{"formula": "FeNiB2", "sg": "#38", "case": "(010) surface, thickness t = 4.3 Å", "xc": "CHGNet 0.3.0 (machine-learned potential)", "E_surf [J/m²]": 1.70}
{"formula": "TiWAl4", "sg": "#38", "case": "(010) surface, thickness t = 7.7 Å", "xc": "r²SCAN+SOC", "remark": "doubtful: it includes the strain energy of another functional's geometry", "E_surf [J/m²]": 1.89}
{"formula": "PbCrO4", "sg": "#65", "case": "(010) surface, thickness t = 13.4 Å", "xc": "PET-OMat-S (machine-learned potential)", "E_surf [J/m²]": 0.43}
{"formula": "AlAs", "case": "(110) surface, thickness t = 8.1 Å", "xc": "DFT (r2SCAN)", "remark": "doubtful: it includes the strain energy of another functional's geometry", "E_surf [J/m²]": 0.85}